Computed values

Compound & Symmetry & System & Method & Formation energy [eV per atom] \\
\hline
Li4La3Ag4As6 & Cm & - & r2SCAN & -0.93 \\
TlSc13Te20 & C2/m & - & r²SCAN+rVV10 & -1.36 \\
AgCuHgSnS4 & I-4 & - & HSE06 & -0.36 \\
Zr2AgH3 & P4/nmm & - & r2SCAN & -0.47 \\
La7Pt4Sn2 & I4cm & - & r2SCAN & -1.05 \\
SnGe2As3 & C2/m & - & r²SCAN+rVV10 & -0.06 \\
Ru5Pd2 & R-3m & - & r2SCAN & 0.05 \\
Zr24Sn7TeO64 & P-43m & - & r2SCAN & -3.19 \\
Ti9C4O2 & P-3c1 & - & r2SCAN & -1.30 \\
Th2HgTe & I4/mmm & - & r²SCAN+rVV10 & -0.63 \\
Co15Ru15In2Al28 & P4/mmm & - & r2SCAN & -0.59 \\
Ni5OF8 & Immm & - & r²SCAN+U & -2.10 \\
ScTa24As16S16 & Pm & - & r2SCAN & -0.94 \\
Mn2Co8Ir10B & P-6m2 & - & r2SCAN & -0.01 \\
NaNi2Al2Ge2SbO12 & R3 & - & r²SCAN+U & -2.05 \\
Ag31Au(SO4)8Te8 & R3 & - & HSEsol & -0.74 \\
CaAl3 & Cmcm & - & r2SCAN & -0.20 \\
chalcopyrite-type CuPN2 & - & - & HSE06 & -0.26 \\
Sc5SiTe5 & C2/m & - & r²SCAN+rVV10 & -1.31 \\
PdCu3Sb & P4/nmm & - & r2SCAN & -0.10 \\
NaAg3O4 & P2_1/c & - & r2SCAN & -0.46 \\
4H hexagonal perovskite BaGeO3 & - & - & r2SCAN & -2.39 \\
Be7O6S & R3 & - & r²SCAN+rVV10 & -2.60 \\
Hf3PdPtAuAl2Sb & P3m1 & - & r2SCAN & -0.82 \\
orthorhombic MgSnN2 & - & - & r²SCAN+rVV10 & -0.56 \\
Lu5Y6AgO18 & Cm & - & r2SCAN & -3.49 \\
orthorhombic LaInO3 & - & - & HSE06 & -2.60 \\
Ca16SmCu31O64 & P-1 & - & r2SCAN & -1.55 \\
ZrNF & P21/c & - & r²SCAN+rVV10 & -2.89 \\
CuPS3 & P4_2/mnm & - & r²SCAN+rVV10 & -0.30 \\
Ba3Ta3O10 & C2/m & no spin & r2SCAN & -3.22 \\
Zr5B8Sb2 & P-6m2 & - & r2SCAN & -0.90 \\